Crystal, Space group, Case, Functional, Substitution energy [eV]
cubic palladium diselenide, -, "Li atom occupying a Pd lattice site, on 1 of 8 sublattice sites", r²SCAN+rVV10, -1.42
Ag4GaSn3Sr2, No. 21, "Ba atom occupying a Sr lattice site, on 1 of 6 sublattice sites", BEEF-vdW, -0.21